Simulation summary

TaRu2Ge, film, in (100) orientation,, ~8 Å thick, indexed on the ordered crystal's axes, outermost Ru replaced by Cu; GGA-PBEsol; D(E) averaged from about 0.2 eV below to about 0.2 eV above EF: 0.666 states/eV per atom
Ag8Al3(1 0 0) surface (C2/m), slab thickness = 8.8 Å; r2SCAN+D3(BJ)-ATM+SOC; D(E) averaged from about 0.2 eV below to about 0.2 eV above EF: 0.317 states/eV per atom